With DFT (PBEsol), we obtain for BST50 (I4mm, No. 107) (+1.5% axial strain in the [100] direction) a V/N of 12.3 Å³/atom. Calculations on KGeAsCl2 (P-6m2, No. 187) (at p = 1.5 GPa) with r2SCAN meta-GGA yield a V/N of 27.4 Å³/atom. With DFT (PBEsol), we obtain for Au2HgSiTe4 (I-42m, No. 121) a V/N of 30.5 Å³/atom. With DFT (PBEsol), we obtain for Cs4V2S5 (Cm, No. 8) (-0.8% biaxial strain parallel to (010)) a V/N of 39.3 Å³/atom. Calculations on LaFeSi (P4/nmm, No. 129) (-3% axial strain in the [001] direction) with DFT (PBEsol) yield a V/N of 18.8 Å³/atom. Calculations on OsFeSb3As (Pm, No. 6) (-3% axial strain in the [010] direction) with DFT (PBEsol) yield a V/N of 18.8 Å³/atom. Calculations on ScBi2FeO6 (R3) (+0.5% biaxial strain in the (0001) plane) with CHGNet 0.3.0 (machine-learned potential) yield a V/N of 13.5 Å³/atom. Calculations on Ga3Al4PAs6 (Cm, No. 8) (+1% biaxial strain parallel to (100)) with DFT (PBE) yield a V/N of 23.6 Å³/atom.